Calculated properties

At the PBEsol on r²SCAN+rVV10 geometries level, a vacuum-separated Hf₀.₅Zr₀.₅O₂ (111) slab containing 6 cation layers and constructed from the monoclinic structure (space group P21/c) (Hf and Zr in alternate planes, bare, doped with 1 Si for Hf per 49 Å² cell, dopants in the second cation layer) (remark: not checked against measurements) shows a dissolution energy of SiO2 (α-cristobalite) with formation of monoclinic HfO₂ of 1.510 eV per Si and a change in the vacuum level difference across the slab relative to the undoped slab (surface closer to the dopants minus surface farther away) of -0.02 eV.